Calculated properties

According to PBEsol on HSE06 geometries, H_i-V_Mg in MgO (0 charge state, total spin 1/2, approximate point group C_4v) (remark: HSE06, which gave the structure, may spread the hole too far) has a total net spin on hydrogen atoms of 0.00 electrons, a total net spin on magnesium atoms of -0.01 electrons and a total net spin on oxygen atoms of 1.01 electrons.
According to RPBE ΔSCF on r²SCAN+rVV10 geometries, a C atom (bonded to F, and to 3 Ru of the surface) of intact adsorbed CF on bare Ru(0001) surface (surface coverage 0.99 nm⁻²) (remark: not checked against measurements) has a XPS chemical shift of C 1s vs. C bonded to 4 H in CH4(g) (adsorbate-free surface work function added) of -1.09 eV.